According to transition-state theory on r²SCAN+rVV10 with PBEsol's prefactor, a single Co adatom on Ru(0001) with Si in a quarter of its top layer (remark: not checked against measurements; the slab's magnetism may be an artefact; the added element's arrangement is assumed) has a jump rate per path along the easiest diffusion direction at 25 °C of 6.9e+07 s⁻¹, a jump rate per path along the easiest diffusion direction at 100 °C of 6.5e+08 s⁻¹, a jump rate per path along the easiest diffusion direction at 250 °C of 8.4e+09 s⁻¹ and a jump rate per path along the easiest diffusion direction at 400 °C of 3.5e+10 s⁻¹.

According to HSE06 on r²SCAN geometries, an O atom (neighbours Ga at 1.93 Å (which has 4 O), Ga at 1.98 Å (5 O), Zn at 2.06 Å (4 O), In at 2.33 Å (6 O); 2.44 Å from the defect) at an O vacancy (charge 0; the missing O was bonded to 1 In, 1 Ga and 2 Zn; nearest metals Zn at 1.4 Å, Zn at 1.7 Å, In at 2.3 Å, Ga at 2.7 Å and Ga at 3.1 Å) in amorphous InGaZnO4 (cooled at 3 K/ps) (remark: such values missed their lab check; a learned potential made the glass; includes a lasting rearrangement of the glass) has a ¹⁷O C_Q of -3.55 MHz and a η (EFG) of 0.55.

At the optB88-vdW//r²SCAN+rVV10 level, the reaction [C6H4N3]* + MoCl5 → Cl* + [C6H4N3]MoCl4 at a full inhibitor layer of benzotriazole (bound by benzotriazole + NH2* → C6H4N3* + NH3; 3.4 per nm²) on a-Si3N4 with 4.3 NH2/nm² and 4.3 NH/nm² (1.16 nm² cell) (remark: not checked against measurements; its edge-sharing tetrahedra may be unusually reactive; one patch of a glass that a learned potential made; the slab has a lower form) shows an energy change of reaction from isolated reactants to adsorbed products of -0.41 eV and a reaction energy from the separated reactants to the separated products of 0.65 eV.

At the r²SCAN+rVV10 level, octafluorocyclobutane adsorbed on fluorinated monoclinic HfO2(-111), with 18.3 F per nm² (coverage 0.76 per nm², intact) (remark: the surface is metastable, as it has a lower form) shows an E_def(surface) of 0.04 eV, a deformation energy of the adsorbate of 0.02 eV, an interaction energy of adsorbate and substrate frozen in their adsorbed geometries of -0.56 eV and an E_ads,nl (nonlocal dispersion part of the adsorption energy) of -0.35 eV.

According to ωB97M-V//ωB97X-D3(BJ), the gas-phase dissociation Fe(dmbd)(CO)2 → Fe(CO)2 + dmbd (dmbd: 2,3-dimethylbutadiene) (remark: not checked against measurements; a ground state's spin is unsure) has a BDE at 0 K of 1.96 eV.

At the LAK on r²SCAN geometries level, an O atom (of a hydroxyl; neighbours Zn at 1.98 Å (which has 4 O), Ga at 2.08 Å (5 O), In at 2.21 Å (5 O); H at 1.016 Å; 1.02 Å from the defect) at interstitial H (charge -1; as a hydroxyl; nearest metals Zn at 2.2 Å, Ga at 2.5 Å, Ga at 2.7 Å, In at 2.8 Å and Ga at 3.0 Å) in amorphous 1:3:2 indium-gallium-zinc oxide (remark: such values missed their lab check; a learned potential made the glass; it may ionize in a larger cell; metals trap two of the electrons, and in HSE06 such forms are almost never as stable as charge +1; includes a lasting rearrangement of the glass) shows a ¹⁷O C_Q of -2.46 MHz and a η (EFG) of 0.67.

According to transition-state theory on r²SCAN+rVV10, bis(acetylacetonato)dicarbonylruthenium adsorbed on methyl-terminated amorphous SiO2 with residual OH (2.8 Si-CH3 and 1.4 OH per nm²), a model of SiOCH (1.45 nm² cell, gas at 10 Pa) (remark: not checked against measurements; one patch of a glass that a learned potential made; the slab may have a lower form) has a log10 of the equilibrium fractional coverage by the intact molecule at 250 °C, ignoring reactions of -6.3.

According to ωB97M-V//ωB97X-D3(BJ), the gas-phase dissociation Ti(C5Me5)(OMe) → Ti(C5Me5) + OCH3 (remark: not checked against measurements; a ground state's spin is unsure) has a BDE at 0 K of 4.98 eV.

At the scalar-relativistic MP2 level, a single gas-phase pair of neutral Sr and Te atoms (lowest electronic state found, relative to the separate atoms) (remark: not checked against measurements) shows an E_int at R = 1.5 Å of 39.84 eV, an E_int at R = 1.6 Å of 27.82 eV, an E_int at R = 1.8 Å of 13.60 eV, an E_int at R = 2 Å of 5.153 eV, an E_int at R = 2.2 Å of 0.768 eV and an E_int at R = 2.4 Å of -1.423 eV.

According to HSE06, a substitutional Ti dopant in cubic diamond (C) (in its lowest form at each charge) has a (0/1-) level relative to the valence band maximum of 4.20 eV, a pressure derivative of the (0/-1) level position above the valence-band maximum of 8 meV/GPa and a pressure coefficient of E_C − ε(0/-1) of -3 meV/GPa.

At the r²SCAN+rVV10 level, a C atom (in C6H6N; bonded to H and 2 C; one of 5 alike) of the adsorbed product of the step OH* + aniline → NHPh* + H2O on surface-hydroxylated bixbyite-structured In2O3(111) bearing 3.4 bridge-bonded OH per nm² (coverage 0.56 per nm²) (remark: the product may have lower forms) shows a bonded C–H distance of 1.08 Å, a smallest bond length d(C–C) of 1.39 Å, a largest bonded C–C distance of 1.43 Å and a perpendicular height above the outermost heavy atom of the adsorbate-free substrate of 0.8 Å.

At the PW6B95-D3(BJ)//ωB97X-D3(BJ) level, the reactant complex of the gas-phase reaction Al(CH3CH(CH3)O)(CH3)2 + Si(NH2)(OSiH3)3 → Al(NHSi(OSiH3)3)(CH3)2 + CH3CH(CH3)OH (singlet; second reactant: a molecular model of an amino group on oxide; surface modeled: silicon oxynitride) (remark: not checked against measurements) shows a relative enthalpy ΔH at 298 K (isolated reactants taken as zero) of -118.6 kJ/mol.

At the r²SCAN level, a W interstitial in alpha-AlF3 (remark: this charge state isn't settled) shows a d_NN(W–F) at q = -1 of 2.04 Å and a d_NN(W–F) at q = -2 of 1.98 Å.

According to ωB97X-D3(BJ), the transition state of the gas-phase oxidative addition Ir(Me-amd)(CO)2 + H2 → IrH2(Me-amd)(CO)2 (singlet path; Me-amd: N,N'-dimethylacetamidinate) has a breaking H–H bond length of 0.87 Å, a Mayer bond order of the breaking H-H bond of 0.67, a Ir-H distance (shorter forming bond) of 1.79 Å, a Ir-H Mayer bond order (shorter forming bond) of 0.33, a Ir-H distance (longer forming bond) of 1.87 Å and a Ir-H Mayer bond order (longer forming bond) of 0.28.

At the rev-vdW-DF2 level, CHNH2* dissociation to CHNH* + H* at the (111) surface of molybdenum (remark: not checked against measurements) shows a reaction energy at infinite separation of the adsorbed species of -0.66 eV.

According to r²SCAN+rVV10, the reaction SiH3(g) + Cl* → SiH3Cl(g) (abstraction by a radical) at a surface Si atom on Cl-covered Si(001)-2×1 (2.36 nm² cell) has a zero-point vibrational contribution to the activation energy out of the adsorbed precursor state of 0.01 eV, a ΔZPE of the transition state relative to the separated reactants of 0.03 eV, a zero-point correction to E_ads before reaction of 0.02 eV and a ZPE correction to the reaction energy, separated reactants → separated products of 0.09 eV.